DFT results

formula; system; theory; remark; result
thermal ALD of WSi2 on Si-terminated tetragonal WSi2(112) from WF6, then Si2H6; doses: 10 Pa for 2 s then 100 Pa for 10 s, with 5 s purges; a mean-field microkinetic model on RPBE//rev-vdW-DF2 (worse than guessing on published processes); "this model missed its lab check; some by-products' volatility is assumed; saturation is unsure, as dense layers rebuild the surface; no growth of WSi2; that may be false, as this functional puts deposition too far uphill; not yet steady"; "net per-cycle Si growth at 100 °C 0.00 atoms/nm²; net per-cycle W growth at 100 °C 0.00 atoms/nm²; net per-cycle Si growth at 300 °C -0.064 atoms/nm²; net per-cycle W growth at 300 °C 0.053 atoms/nm²"
thermal ALD of TiSi2 on Si-terminated C49-TiSi2(021) (axes a < c < b) from Ti(N(CH3)2)4, then SiHCl3, then H2; doses: 10 Pa for 2 s then 100 Pa for 10 s then 100 Pa for 10 s, with 5 s purges; a mean-field microkinetic model on r2SCAN+rVV10//rev-vdW-DF2 (worse than guessing on published processes); "this model missed its lab check; the model has no sink for the precursor's carbon, so any that stays limits growth; no growth of TiSi2, with solid Si3N4 favoured; that may be false, as this functional puts deposition too far uphill"; "net per-cycle Si growth at 200 °C 0.00 atoms/nm²; net per-cycle Ti growth at 200 °C 0.00 atoms/nm²; net per-cycle Si growth at 400 °C -0.17 atoms/nm²; net per-cycle Ti growth at 400 °C -0.082 atoms/nm²"
three-step thermal ALD of TaSi2 with Ta(CH3O)5, SiH4 and H2 pulses, in that order, on Si-terminated TaSi2(10-12); doses: 10 Pa for 2 s then 100 Pa for 10 s then 100 Pa for 10 s, with 5 s purges; a mean-field microkinetic model on optB88-vdW//rev-vdW-DF2 (worse than guessing on published processes); "this model missed its lab check; growth from the precursor alone may be false; the model has no sink for the precursor's carbon, so any that stays limits growth; saturation is unsure, as dense layers rebuild the surface; no growth of TaSi2, with solid SiC favoured; that may be false, as this functional puts deposition too far uphill"; "net per-cycle Si growth at 100 °C 0.00 atoms/nm²; net per-cycle Ta growth at 100 °C 0.00 atoms/nm²; net per-cycle Si growth at 200 °C 0.00 atoms/nm²; net per-cycle Ta growth at 200 °C 0.00 atoms/nm²"